AuNaO [Cmme] by DFT (PBEsol) => bulk modulus 48 GPa
BiCd2Ba2AsF2 [P21/m], 2/2 SL by PET-MAD-S 1.6 (machine-learned potential) => bulk modulus 41 GPa
Sr2SeSO6 [Pm], 1/1 SL by MACE-MPA-0 (machine-learned potential) => bulk modulus 55 GPa
WTiO4 [Cmmm], 1/1 SL by SevenNet-0 (machine-learned potential) (remark: doubtful: it relaxed to a cell whose proportions differ from the given one's by over 8%) => bulk modulus 214 GPa
In2PAs [P-4m2] by GFN1-xTB (tight binding) => bulk modulus 60 GPa
Ni2Pd2Co [R3m] by EAM (force field) => bulk modulus 157 GPa
ordered Rb0.5K0.5Cl [P4/mmm], 2/2 SL by PET-OMAD-S (machine-learned potential) => bulk modulus 20 GPa [expt.: Rb0.5K0.5Cl (alloy, rock salt, Fm-3m): bulk modulus 16.9 GPa (300 K, adiabatic, from single-crystal constants, resonance)]
bulk Janus 3R-MoSSe by PET-OMat-S+D3(BJ) (machine-learned potential) => bulk modulus 60 GPa
PtPdGeSi [P21], 2/2 SL by MACE-MPA-0 (machine-learned potential) => bulk modulus 144 GPa
ordered Zn0.5Hg0.5S0.5Te0.5 [P3m1] by PET-OMat-S (machine-learned potential) => bulk modulus 45 GPa
PdNiSi2 [P21/m] by MACE-MPA-0 (machine-learned potential) => bulk modulus 159 GPa
Cd4BiAsCl2 [P3m1], 1 + 1 superlattice by PET-MAD-S 1.6 (machine-learned potential) => bulk modulus 28 GPa
Ta2ScLaO8 [Cm] by SevenNet-l3i5 (machine-learned potential) => bulk modulus 84 GPa
ordered Ta2Mo0.5W0.5Co [P4/mmm], 1/1 SL by MACE-MPA-0 (machine-learned potential) => bulk modulus 247 GPa
Al4P2AsSb [I-4] by PET-OMat-S (machine-learned potential) => bulk modulus 69 GPa
zinc-blende GaSb [F-43m] by DFT-LDA => bulk modulus 57 GPa [expt.: bulk modulus 56.1 GPa (4-coordinated)]